Calculated properties

## O-vacancy defect near the interface of an amorphous SiO2 film on amorphous InGaZnO4, a-InGaZnO4 side of interface 1, d = 0.8 Å
TASK results
remark: one site in one model; a metastable level in HSE06; the glass itself may hold the carrier; the same calculation in HSE06 missed its lab check
trap energy E_T − E_V for the +1/0 transition, with respect to the a-InGaZnO4 valence band: 1.60 eV